First-principles data

W4InAlCu2O16 (space group C2, no. 5)
functional: r2SCAN+D3(BJ)-ATM
formation energy: -2.15 eV per atom

Al3Ru2 (space group I4/mmm, no. 139)
functional: PET-MAD-S 1.6 (machine-learned potential)
volume: 13.6 Å³ per atom